r2SCAN+rVV10 predicts that W at the coincidence interface of Mo(110) with two sheets of graphene (most stable site, one solute atom per 1.12 nm², matched at 16:22 surface cells, rotated by 6.2°, graphene strained by -0.1% and -2.6%) (remark: an idealized interface, with no sites tried inside the graphene) has a shortest W-Mo distance from the solute of 2.66 Å, a Bader charge of the W solute of -0.12 e, a Hirshfeld magnetic moment of the W solute of 0.00 μB and a Voronoi volume of the W solute of 15.5 Å³.